We ran rev-vdW-DF2 on Cu2IrAg in Pmmm (on the lattice of Ru2IrAg) and found that its density of states within about 0.2 eV of the Fermi level is 0.891 states/eV per atom and its mean Fermi velocity is 3.494 10⁵ m/s. We ran LDA on Al<sub>3</sub>GaO<sub>4</sub> in P1 (-2.4% uniaxial strain along [001]) and found that its theoretical smallest direct gap is 2.533 eV. When Ti2IrSi3 in P4/mmm (on the lattice of Ru2IrSi3) is calculated with MS2, the density of states within about 0.2 eV of the Fermi level is 0.877 states/eV per atom. We ran HISS on Re<sub>4</sub>S<sub>4</sub>Te<sub>3</sub>Se in R3m and found that its theoretical band gap is 0.68 eV. When CdZn<sub>2</sub>Te<sub>3</sub> in C222<sub>1</sub> is calculated with GGA-PBEsol, the lowest optical phonon at the zone centre (negative if imaginary) is 37.78 cm⁻¹. We ran GGA-PBEsol on GaAl<sub>3</sub>AsSb<sub>3</sub> in P3m1 and found that its lowest optical phonon at the zone centre (negative if imaginary) is 39.69 cm⁻¹. When Mo<sub>3</sub>Pb in Pm-3n is calculated with r²SCAN, the formation energy is 0.42 eV per atom. We ran HSE on ZnCuGaAl in Cmme and found that its theoretical band gap is 0.00 eV.